First-principles data

harmonic transition-state theory on rev-vdW-DF2 predicts that the elementary step N$_2$H$_4$* ⟶ NH$_2$NH* + H* on a Ru(10-15) surface precovered with 2,4-dimethylpentadienyl (C7H11) at 1.2 nm⁻² (1.69 nm² cell, dmpd: 2,4-dimethylpentadienyl) (remark: this method missed its lab check on clean surfaces' barriers) has a log10 of the forward rate constant in s⁻¹ at 200 °C of 9.4, a log10 of the forward rate constant in s⁻¹ at 300 °C of 10.1, a log10 of the forward rate constant in s⁻¹ at 400 °C of 10.6 and a log10 of the reverse reaction rate per site in s⁻¹ at unit coverages and 300 °C of 3.5.